formula & case & theory & remark & adsorption energy relative to that on the clean surface (positive = destabilized) [eV] \\
\hline
OOH on PF3-precovered Ru(0001) (2.9 PF3/nm²) & 1.02 nm² cell & rev-vdW-DF2 & this method missed its lab check on clean surfaces; an adsorbed state may be short-lived; a bond is so stretched that an adsorbate may be little more than its pieces; includes a transfer of charge that depends on the cell, and is probably overstated & -0.03 \\